DFT results

Cu3NbS2Te2 (space group Cmm2) | DFT (r2SCAN) | bulk modulus: 39 GPa
CsK2Br3 (space group Immm), at 4 GPa | evGW@r2SCAN | theoretical band gap: 7.99 eV